We ran WC on Ti5WCo4 [P4/mmm, #123] and found that its density of states within about 0.2 eV of the Fermi energy is 1.048 states/eV per atom. We ran r²SCAN+D3(BJ) on CaPt2ZnGa [P4/nmm, #129] and found that its density of states within about 0.2 eV of the Fermi energy is 0.347 states/eV per atom.